Calculated properties

Calculations on the sublimation Ga2(C2H6NO)2(Et)4(s) → Ga2(C2H6NO)2(Et)4(g) (C2H6NO has SMILES NCC[O-]) (molecular crystal, sp. gr. P21/c, Z(primitive) = 2, assumed isotypic with the Al analogue) with rev-vdW-DF2 (remark: this method missed its lab check on differences between like compounds; probably too high, as the crystal has no thermal expansion or disorder) yield a sublimation entropy at 298 K and 1 bar of 253 J/(mol K).

Calculations on the sublimation V2(OiPr)8(s) → V2(OiPr)8(g) (molecular crystal, space group P-1, 1 formula unit per primitive cell) with rev-vdW-DF2 (remark: this method missed its lab check on differences between like compounds; probably too high, as the crystal has no thermal expansion or disorder) yield a sublimation entropy at 298 K and 1 bar of 268 J/(mol K).